DFT results

Task: estimate the r2SCAN result for an O atom (bonded to 1 In, 1 Ga and 1 Zn at 1.83 to 2.13 Å) in low-density amorphous structure of InGaZnO4 at 5.24 grams per cubic centimetre (defect-free, quenched sample 6) (remark: such values missed their lab check; a learned potential made the glass).
Answer: ¹⁷O NMR quadrupolar coupling parameter C_Q 5.18 MHz and asymmetry ηQ of the quadrupole coupling tensor 0.33